Computed values

SiSSe (P3m1), sheet, 3 layers
functional: PBEsol+D3(BJ)
direction-averaged hole mass m$_h$ (harmonic mean): 0.376 m0

VMoCo$_2$Si$_2$ (Pmn2$_1$, orthorhombic), (100) slab, 5.3 Å thick layer
functional: DFT (LDA)
work function: 5.04 eV

FeGe$_2$TaO$_6$ (Fm$\bar{3}$m, cubic)
functional: DFT (PBE)
remark: doubtful
average DOS within approximately ±0.4 eV of the Fermi level: 0.296 states/eV per atom
spin polarisation near the Fermi level: -94.25 %

TaTi$_3$Si$_4$ (Pmmm, orthorhombic), N$_\text{i}^{×}$, vs. pure elements, 32 atoms/cell
functional: PET-MAD-S 1.6 (machine-learned potential)
ΔE$_f$: 0.34 eV

Hf$_2$SnGeO$_8$ (Pm, monoclinic)
functional: MACE-MPA-0+D3(BJ) (machine-learned potential)
G$_{VRH}$: 44.78 GPa
Hill Young's modulus E$_H$: 121.4 GPa
maximum zone-centre vibrational frequency of the computational cell: 803.5 cm^-1
ν$_H$: 0.355
v$_L$ (polycrystal): 4.892 km/s
speed of sound (shear waves, polycrystal): 2.317 km/s

Pt$_2$Si$_3$ (P6$_3$/mmc, hexagonal), (0001) slab, 6.0 Å thick layer
functional: DFT (PBE)
remark: doubtful
average DOS within approximately ±0.2 eV of the Fermi level: 0.311 states/eV per atom

HfZr$_2$TiO$_8$ (Cmmm, orthorhombic)
functional: SCAN
calculated widest band gap in the vicinity of the Fermi level: 2.907 eV
calculated energy of the lowest unoccupied state relative to the highest occupied state: 2.907 eV

NiCu5 (Cmmm), (010) surface, 10.6 Å film
functional: optB88-vdW
work function: 4.73 eV